Simulation summary

rhombohedral BaPd₂Ga [R-3m]; r²SCAN+SOC; near-Fermi-level density of states (DOS, window half-width ≈ 0.2 eV) 0.454 states/eV per atom; average electron speed at the Fermi level 5.296 10⁵ m/s